Calculated properties

| Formula | Case | Method | Remark | Result |
|---|---|---|---|---|
| N diffusion along the coherent interface of Rh(111) with Ru(0001) | matched at 1:1 surface cells, rotated by 0°, Ru strained by -0.6% and -0.6% | r²SCAN | this method missed its lab check; an idealized interface | Q ∥ [-101] (incl. any defect formation) 1.23 eV; Q ∥ [1-21] (incl. any defect formation) 1.23 eV; activation energy in the easiest direction minus the bulk value -0.01 eV; activation energy in the easiest direction minus the bulk value, plus the segregation energy -0.14 eV |
| F_O in amorphous In-Ga-Zn-O (In:Ga:Zn = 1:3:2) | on O site, pre-defect bond distances to Ga/In/In = 1.87/2.07/2.07 Å | HSE06 (relaxed in HSE06) | a learned potential made the glass; not checked against measurements; one site in one model | Fermi level, counted upwards from the conduction band minimum, at which the ion takes two electrons and parts into a neutral O vacancy and a distant ion (charge +1) 0.08 eV |
| gaseous AuCl(C2H4) | name: chloro(ethylene)gold | G0W0@ωB97X-D3(BJ)//ωB97X-D3(BJ) | not checked against measurements | binding energy of occupied level 13 counted down from the HOMO, degenerate levels counted once 21.1 eV; binding energy of occupied level 14 counted down from the HOMO, degenerate levels counted once 23.4 eV; binding energy of occupied level 15 counted down from the HOMO, degenerate levels counted once 26.2 eV |
| (0001) face of beta-Si3N4 carrying 6.0 NH2 sites and 6.0 NH sites per nm² | band of the scissor of CH2 bonded to two C (2 modes per cell) at the reacting site after the step Ru(chd)(CO)3 → Ru(chd)(CO)2* + CO (chd = 1,3-cyclohexadiene), cell area 1.5 nm² | PBEsol | such values missed their lab check in r2SCAN+rVV10; the product may have lower forms | intensity-weighted harmonic frequency ΣI_iω_i/ΣI_i 1444 cm^-1 |